ordered YPt2In0.5Al0.5, (10-10)-cut slab, ~8 Å thick, outermost Pt replaced by Co; DFT-PBEsol; magnetic moment 0.29 μB/atom
Pd2Co5 (space group C2/m); PBEsol+SOC; magnetic moment 1.31 μB/atom
RhMnHf2 (space group P4/mmm), (110) face, 6.7 Å thick film; optB88-vdW; magnetic moment 0.31 μB/atom
BiMoF6 (space group R-3), (10-10) face, 4.9 Å thick film; DFT-PBEsol; magnetic moment 0.38 μB/atom